DFT results

Ga2Al4N3As3 in P3m1, Se substituting for As (next to 1 Al and 3 Ga), 1 in 9 | HSE06 (remark: doubtful: it includes the strain energy of another functional's geometry) | ΔE_sub 0.10 eV
NbMnCoGa in F-43m, (110) slab, 6.2 Å film | HSE06 (remark: doubtful) | workfunction 4.54 eV
galena (PbS) in Fm-3m, Mn substituting for Pb, 1 in 16 | LDA | net spin magnetisation per cell 5 Bohr magnetons | largest local magnetic moment (spin contribution) 4.495 Bohr magnetons
Ti5Si3 in P63/mcm | HSE06 | DOS near EF (about ±0.4 eV) 0.419 states/eV per atom
Pd4Zn2SnGe in P4/mmm, neutral palladium monovacancy (V_Pd), 32-atom cell, from the pure elements | HSE06 (remark: doubtful: it includes the strain energy of another functional's geometry) | E_form 1.30 eV
La3Pt2Cu2Ge4 in Immm, neutral lanthanum monovacancy (V_La) (14-fold site), 33-atom cell | PBEsol | DOS near EF (about ±0.4 eV) 0.646 states/eV per atom
Ta2MoN3 in Pmc21, (010) slab, 8.9 Å film | PET-MAD-S 1.6 (machine-learned potential) | surface energy 3.00 J/m²
Ba2AuAg3Sn4 in P-4m2, neutral silver monovacancy (V_Ag) (5-fold site), 30-atom cell, from the pure elements | PBEsol (remark: doubtful: it relaxed to a cell whose proportions differ from the given one's by over 8%) | E_form 0.79 eV
PbSiGe2 in Amm2 | vdW-DF2 | mean atomic volume 30.1 Å3/atom
Ag4Cu3 in I4mm, (100) slab, 5.6 Å film | r2SCAN+SOC (remark: doubtful: the cells may differ in a second way, such as a distortion that only some of them made, so their differences needn't come from the stated change) | DOS near EF (about ±0.2 eV) 0.297 states/eV per atom
Cr12SnSi3 in Fm-3 | HSE06 | DOS near EF (about ±0.4 eV) 0.451 states/eV per atom | mixing energy relative to Cr3Si and Cr3Sn in the Pm-3n structure 5.738 meV/atom
YNi2Zn3 in P6/mmm, Sr substituting for Y, 1 in 6 | LDA (remark: doubtful: it includes the strain energy of another functional's geometry) | ΔE_sub 1.22 eV
GdCoC in P42/mmc, nitrogen-for-carbon substitution (N_C), 1 in 8 | BEEF-vdW | DOS near EF (about ±0.4 eV) 0.697 states/eV per atom | spin polarization near EF 7.96 % | net spin magnetisation per cell 55.72 Bohr magnetons | largest local magnetic moment (spin contribution) 6.772 Bohr magnetons
Mg2PdGa3 in P63/mmc, (10-10) slab, 13.6 Å film | r2SCAN+D3(BJ) | DOS near EF (about ±0.2 eV) 0.248 states/eV per atom
Li3SbO4 in P2/c | LAK | theoretical band-gap energy 4.45 eV
PdCuAsO in P4/nmm, neutral As-on-Cu antisite, 32-atom cell | r2SCAN | mean radial displacement of the defect's first coordination shell (positive outward) -0.158 angstrom | maximum change in position of a host atom 0.244 angstrom